Computed values

Within HISS, neutral Au on the Ni site (next to 2 Au, 4 Ni and 6 Zn) in Au1 Ni6 Zn5 (P2/m) (24-atom host supercell) is found to have a density of states within about 0.4 eV of the Fermi level of 0.211 states/eV per atom.

A neutral Pt vacancy (8-fold site) in Cu1 Mg1 Pt2 Ti2 Zn2 (P-4m2) (32-atom host supercell) was studied in r²SCAN, where its density of states within about 0.4 eV of the Fermi level equals 0.551 states/eV per atom.

Within GGA-PBEsol, Al1 S1 (Pnnm) is found to have a bulk modulus of 30 GPa.

Al2 As1 Ga4 Sb5 (C2) was studied in HSE06, where its energy of formation equals -0.3 eV/atom.

The (010) surface of Si (C2/m) (7.7 Å film, hydrogen-capped) was studied in rVV10, where its ionization energy equals 5.5 eV.

Ge3 Ni12 Zn1 (Im-3m) was studied in BEEF-vdW (remark: doubtful: it includes the strain energy of another functional's geometry), where its energy of mixing from Ni3Ge and Ni3Zn in the Pm-3m structure equals 2.578 meV/atom.

Within HSE06, a substitutional Zn impurity at the Pt site in Ge2 Pt1 (Pnnm) (on 1 of 8 sublattice sites) is found to have a density of states within about 0.4 eV of the Fermi level of 0.243 states/eV per atom.

the Ga1 Ni4 Ta1 (100) surface (C2/m) (thickness t = 4.2 Å) was studied in r²SCAN, where its work function equals 4.7 eV.

Within rVV10, P1 Te1 (C2/m) (remark: doubtful: the cell's symmetry or starting geometry may have kept it from a lower structure) is found to have a volume of 25 Å³/atom.

A sheet of Mo3S3SeTe2 (Cm) (1 layer) was studied in HSE06+D3, where its cleavage energy equals 0.4 J/m2.

Within r²SCAN, a neutral Al vacancy in Y4AlS3 (Cmmm) (32-atom cell, from the pure elements) is found to have a defect formation energy of 0.7 eV.

Within HISS, the Cu1 Hf1 Ti1 (110) surface (P4/nmm) (thickness t = 4.3 Å) is found to have a work function of 4.2 eV.

the Ga1 S8 Ti2 V2 (110) surface (Imm2) (thickness t = 9.7 Å) was studied in r²SCAN, where its mean distance to the nearest neighbour equals 2.308 Å, its distance between the film's outermost nuclei equals 7.802 Å and its shortest distance between two atoms equals 2.239 Å.

the Ag2 Se4 Tl2 U1 (010) surface (C2/m) (thickness t = 4.2 Å) was studied in r²SCAN (remark: doubtful: it includes the strain energy of another functional's geometry), where its surface energy equals 0.4 J/m2.

A 2D sheet of Pt1 S6 Sn2 (C2/m) (2-layer stack) was studied in r2SCAN+D3(BJ), where its mean distance to the nearest neighbour equals 2.464 Å, its height between the outermost atoms equals 8.788 Å and its mean spacing of the layers equals 5.797 Å.

the Pd3 Pt1 W2 (110) surface (Pmm2) (thickness t = 6.8 Å) was studied in r²SCAN, where its surface energy equals 2.2 J/m2.